DFT results

cubic boron arsenide (space group F4̄3m), C-on-As substitution (C(As)), 1×10²⁰ cm⁻³ of defects in the -1 charge state, neglecting phonon-carrier scattering
functional: HSE06 (partly with r2SCAN force constants) + T-matrix and Boltzmann transport
remark: the same calculation in r2SCAN missed its lab check on dopants that give free carriers; from a small supercell, whose images affect the defect strongly
κ_ph at 300 K for a 20 nm phonon-boundary scattering length: 19.9 W m⁻¹ K⁻¹
κ_ph at 300 K for a 100 nm phonon-boundary scattering length: 57.9 W m⁻¹ K⁻¹
κ_ph at 300 K for a 1000 nm phonon-boundary scattering length: 136 W m⁻¹ K⁻¹